DFT results

Formula  Space group  System  Method  Remark  Result
MgAl2O4 spinel  Fd-3m  Mg on Al's site  HSE  further charges may be stable  300 K emission peak width (FWHM) for capture of a CBM electron by the 0 charge state 0.76 eV
chalcopyrite AgGaS2  -  point defect F_S  HSE  -  (-1/+1) CTL above the VBM 1.84 eV; (-1/+1) CTL below the CBM 0.44 eV
Ca2HfZrO6  P21/c  interstitial H  HSE  further charges may be stable  (-1/+1) CTL above the VBM 4.41 eV; (-1/+1) CTL below the CBM 1.44 eV
B0.933Ni0.067As  F-43m  chemically disordered alloy  r²SCAN  -  mean absolute spin magnetic moment within Ni atomic spheres 0.46 μ_B
(112)-oriented tetragonal Rh2TiAl surface  I4/mmm  top layer Rh2TiAl, then Rh2TiAl  r²SCAN  -  work function φ 4.5 eV
monoclinic SrMgP3O2N5  P21/c  point defect V_Sr  r2SCAN with HSE06 band edges  -  300 K emission peak width (FWHM) for capture of a CBM electron by the -1 charge state 0.70 eV
rutile TiO2  -  point defect Nb_Ti  HSE  further charges may be stable  zero-phonon transition energy for hole capture by the q = 0 defect 3.07 eV; relaxation energy for hole capture in charge state 0 0.94 eV; ⟨ħω⟩ (h⁺ capture, initial q = 0) 79 meV; lower bound to the Huang-Rhys S factor for hole capture at a centre in charge state 0 11.9; classical NMP hole-capture barrier (initial charge state 0) 1.20 eV; luminescence peak if a centre of charge 0 captures a hole radiatively 2.13 eV
(001)-oriented tetragonal Sr4ZrTi3O12 surface  P4/mmm  top layer ZrO2, then SrO and, on the other side, top layer SrO, then TiO2, SrO, TiO2, SrO and TiO2  r²SCAN  -  surface energy averaged over both terminations 1.09 J m⁻²; filled surface-state level above E_v 0.66 eV; unoccupied surface-state depth (E_c − E_ss) 0.25 eV; mean tensile surface stress τ (in-plane average) 1.5 N/m
UAu2In  Fm-3m  (111) surface, ending in half a plane of In over Au  r²SCAN  -  shift of the outer In atoms toward the vacuum, relative to the slab midplane -0.27 angstrom
ZnS  P3m1  S vacancy, site 1a at 0 0 0.34  r2SCAN with HSE06 band edges  further charges may be stable  (0/+2) CTL above the VBM 1.61 eV; (0/+2) CTL below the CBM 1.77 eV; (-2/0) CTL above the VBM 2.98 eV; (-2/0) CTL below the CBM 0.40 eV
(10-17)-oriented rhombohedral MgMnGa2O6 surface  R3  top layer O, then Ga (out of MgGa), O and GaO, from the bulk band edges  HSE  -  conduction band minimum below the vacuum level 4.7 eV
V0.5Mn0.5O2  Pnma  chemically disordered alloy  r2SCAN+U  -  average first-neighbour V–O interatomic distance 1.93 angstrom; average first-neighbour Mn–O interatomic distance 1.91 angstrom